- amorphous SiO$_{2}$ with 4.1 OH groups/nm², surface O atom (bonded to H and Si, and to Hf of the adsorbate; 0.6 Å below the adsorbate-free surface's top heavy atom) beside the adsorbed product of the step O-H* + (O)2Hf(NEtMe)2* → (O)3Hf(NEtMe)* + HNEtMe (earlier: Hf(NEtMe)4 binds at O-H and loses NEtMe as HNEtMe, then the grafted group loses NEtMe as HNEtMe to another O-H), coverage 0.69 × 10¹⁴ cm⁻²: r2SCAN on r2SCAN+rVV10 geometries (remark: one small patch, and a learned potential made the glass; the surface is metastable, as it has a lower form; the product may have lower forms) initial-state Bader charge of O (no core hole) -1.46 e, Bader charge on core-ionised O, counting the hole's positive charge -1.05 e
- hydroxylated α-Al$_{2}$O$_{3}$(0001) (15.3 bridging OH/nm²), surface O atom (bonded to H and 2 Al, and to Si of the adsorbate; donating 2 H bonds to O; 0.1 Å above the adsorbate-free surface's top heavy atom) beside intact adsorbed SiH2, coverage 0.73 × 10¹⁴ cm⁻²: r2SCAN on r2SCAN+rVV10 geometries initial-state Bader charge of O (no core hole) -1.58 e, Bader charge on core-ionised O, counting the hole's positive charge -1.00 e
- HZO (HfZrO$_{4}$) (Pc, No. 7), Al-vacancy pair (Al$_{\mathrm{Zr}}$–Va$_{\mathrm{O}}$), polar orthorhombic polymorph, (001) planes occupied alternately by hafnium and zirconium, defect of net charge -1 at the oxygen position 2.12 to 2.24 Å from 2 Hf and 2.15 to 2.26 Å from 2 Zr: DFT (r2SCAN) (remark: the vacancy's electrons may be shared out unevenly) Bader effective charge of an individual O atom at a distance of 1.7 Å from the defect center -1.44 e, Bader effective charge of an individual O atom at a distance of 1.8 Å from the defect center -1.44 e, Bader effective charge of an individual O atom at a distance of 2.0 Å from the defect center -1.44 e, Bader effective charge of an individual Hf atom at a distance of 2.7 Å from the defect center 2.41 e, Bader effective charge of an individual Zr atom at a distance of 2.7 Å from the defect center 2.09 e, Bader effective charge of an individual O atom at a distance of 2.8 Å from the defect center -1.38 e
- an extra O atom in amorphous Ir45Ta55, in one cell, at the most stable site, with nearby atoms Ta 2.00, Ta 2.04, Ta 2.06, Ta 2.10 Å away: DFT (r2SCAN) (remark: a learned potential made the glass) AIM charge of O -1.30 e, partial atomic volume Ω_O (rough estimate) 9.9 Å³, maximum atomic displacement in the host (occurring for Ir) 1.00 Å
- single O atom inserted into amorphous Ta$_{50}$N$_{32}$O$_{18}$, single cell, lowest-energy site, Ta neighbors at 2.04, 2.14, 2.15 and 2.28 Å: DFT (r2SCAN) (remark: a learned potential made the glass) AIM charge of O -1.28 e, partial atomic volume Ω_O (rough estimate) -1.9 Å³, maximum atomic displacement in the host (occurring for Ta) 0.80 Å
- IGZO (InGaZnO$_{4}$) (P2/m, No. 10), Li-W pair (Li$_{\mathrm{Zn}}$–W$_{\mathrm{In}}$), Ga and Zn ordered in rows, charge +2, on the In site with 6 O at 2.15 to 2.21 Å, atom: O with 1 W at 1.84 Å, 1 Li at 2.22 Å and 2 In at 2.29 to 2.42 Å, 1.8 Å from the defect: DFT (r2SCAN) ground-state partial charge on oxygen from Bader analysis -1.14 e, change in O Bader charge relative to the perfect crystal 0.14 e
- Mo(110), with half a layer of O in threefold hollows (2×1), surface O atom (bonded to 3 Mo, and to Si of the adsorbate; 0.3 Å above the adsorbate-free surface's top heavy atom) beside reacted SiF4 (split into F3Si (on O) and F (on Mo)), coverage 0.89 per nm²: r2SCAN on r2SCAN+rVV10 geometries (remark: other products may be lower) initial-state Bader charge of O (no core hole) -1.44 e, Bader charge on core-ionised O, counting the hole's positive charge -0.90 e
- bare RuAl(110) surface, O atom (bonded to H and O, and to Ru of the surface) of intact adsorbed H2O2, coverage 1.00 × 10¹⁴ cm⁻²: r2SCAN on r2SCAN+rVV10 geometries (remark: at best metastable, as a reacted form is lower) initial-state Bader charge of O (no core hole) -0.70 e, Bader charge on core-ionised O, counting the hole's positive charge -0.57 e, Bader electron gain ΔN of the adsorbate in response to core ionization (overestimates the transferred charge) 0.78
- monoclinic HfO$_{2}$($\bar{1}$11) hydroxylated to 2.3 bridged and 2.3 terminal OH groups/nm², O atom (in C2H7OSi; bonded to H and Si, and to Hf of the surface) of the adsorbed product of the step O-SiMe2(NMe2)* + H2O → O-SiMe2(OH)* + HNMe2 (earlier: SiMe2(NMe2)2 binds at O-H and loses NMe2 as HNMe2), coverage 0.76 × 10¹⁴ cm⁻²: r2SCAN on r2SCAN+rVV10 geometries (remark: the product may have lower forms) initial-state Bader charge of O (no core hole) -1.46 e, Bader charge on core-ionised O, counting the hole's positive charge -1.05 e, Bader electron gain ΔN of the adsorbate in response to core ionization (overestimates the transferred charge) 0.19
- clean m-ZrO$_{2}$($\bar{1}$11), surface O atom (bonded to H and 2 Zr; 0.1 Å above the adsorbate-free surface's top heavy atom) beside reacted H2O2 (split into HO2 (on Zr) and H (on O)), coverage 0.75 × 10¹⁴ cm⁻²: r2SCAN on r2SCAN+rVV10 geometries (remark: other products may be lower) initial-state Bader charge of O (no core hole) -1.32 e, Bader charge on core-ionised O, counting the hole's positive charge -0.87 e
- amorphous SiO$_{2}$ capacitor with TaN(001) electrodes and 4.0 excess O atoms per nm², O atom (bonded to 2 Si at 1.70 Å and 1 Ta at 2.72 Å; 2.6 Å into the amorphous SiO2 from the electrode's outer plane) in a stack: DFT (r2SCAN) (remark: one small model of the interface) ground-state atoms-in-molecules (AIM) charge on O -1.67 e, electron gain on the core-hole atom in bands within about 1 eV of the Fermi level 0.00
- amorphous HfO$_{2}$ film with W(110) top and bottom electrodes and 6.2 × 10¹⁴ cm⁻² of extra oxygen, O atom (bonded to 3 Hf at 2.07 to 2.23 Å; 5.0 Å into the amorphous HfO2 from the electrode's outer plane) in a stack: DFT (r2SCAN) (remark: one small model of the interface; the stack has a lower, rebuilt form) ground-state atoms-in-molecules (AIM) charge on O -1.32 e, electron gain on the core-hole atom in bands within about 1 eV of the Fermi level 0.00
- cubic yttrium oxide (Ia$\bar{3}$, No. 206), Si-O pair (Si$_{\mathrm{Y}}$–O$_{\mathrm{i}}$), charge +1, on the Y site with 6 O at 2.25 to 2.33 Å, atom: O with 1 O at 1.47 Å, 1 Si at 1.75 Å and 2 Y at 2.62 to 2.82 Å, part of the defect: DFT (r2SCAN) ground-state partial charge on oxygen from Bader analysis -0.88 e, change in O Bader charge relative to the perfect crystal 0.59 e
- cubic scandium oxide (Ia$\bar{3}$, No. 206), N-vacancy pair (N$_{\mathrm{O}}$–Va$_{\mathrm{O}}$), q = +1: DFT (r2SCAN) 2-atom average of the O net atomic charge (Bader) at 3.4 Å from the defect center -1.37 e, 2-atom average of the Sc net atomic charge (Bader) at 3.5 Å from the defect center 2.03 e, Bader effective charge of an individual O atom at a distance of 3.7 Å from the defect center -1.41 e, Bader effective charge of an individual O atom at a distance of 3.8 Å from the defect center -1.40 e, Bader effective charge of an individual O atom at a distance of 4.0 Å from the defect center -1.38 e, Bader effective charge of an individual O atom at a distance of 4.1 Å from the defect center -1.38 e
- clean h-La$_{2}$O$_{3}$(0001) surface, surface O atom (bonded to 6 La; 1.9 Å below the adsorbate-free surface's top heavy atom) beside the adsorbed product of the step Hf(NMe2)4 → Hf(NMe2)3* + NMe2*, coverage 0.83 × 10¹⁴ cm⁻²: r2SCAN on r2SCAN+rVV10 geometries (remark: the product may have lower forms; a little less sure, as it converged slowly) Bader charge on core-ionised O, counting the hole's positive charge -0.87 e
- amorphous Al2O3 between W(110) electrodes with 6.2 more O per nm², O atom (bonded to 2 Al at 1.84 to 1.85 Å and 1 W at 2.17 Å; 3.1 Å from the defect's centre; 2.2 Å into the amorphous Al2O3 from the electrode's outer plane) at Al on W's site (in the electrode's outer plane) in a stack: DFT (r2SCAN) (remark: one small model of the interface; the stack has a lower, rebuilt form; includes a wider rearrangement of the stack) ground-state atoms-in-molecules (AIM) charge on O -1.56 e, electron gain on the core-hole atom in bands within about 1 eV of the Fermi level -0.01